First-principles data

1. tetragonal Ni2RhSb (I-4m2): r²SCAN volume 13.5 A^3/atom
2. monoclinic In(NH3)(NH2)F2 (P21/c): r2SCAN+rVV10 volume 8.8 A^3/atom
3. monoclinic MgCo2Mn4O12 (C2): r2SCAN+U+rVV10 volume 10.3 A^3/atom
4. orthorhombic La5IrAu2N (Cmc21): r²SCAN volume 28.0 A^3/atom
5. cubic CaAg3Rh4O12 (Im-3): r²SCAN volume 10.8 A^3/atom
6. orthorhombic Ca4Cu3Ge (Pmm2): r²SCAN volume 24.2 A^3/atom
7. monoclinic PbFe2I8 (C2/m): r2SCAN+U+rVV10 volume 41.7 A^3/atom
8. monoclinic Rb2KVCl6 (C2/m): r2SCAN+U+rVV10 volume 28.9 A^3/atom
9. tetragonal Sc4FeRu (P4/mmm): r²SCAN volume 19.6 A^3/atom
10. RbBiTe2 (R-3m): r2SCAN+rVV10 volume 38.2 A^3/atom
11. K3Zn2SnF9 (P-3m1): r²SCAN volume 15.4 A^3/atom
12. tetragonal NaYCd2O4 (I4/mmm): r²SCAN volume 13.1 A^3/atom
13. tetragonal Ba2MgAg3Zn4 (P-4m2): r²SCAN volume 23.8 A^3/atom
14. Ca2Cu2As3 (Cmcm): r²SCAN volume 19.9 A^3/atom
15. CsTlVCl6 (C2): r2SCAN+U+rVV10 volume 31.7 A^3/atom
16. monoclinic NaPaBr6 (C2/m): r2SCAN+rVV10 volume 33.7 A^3/atom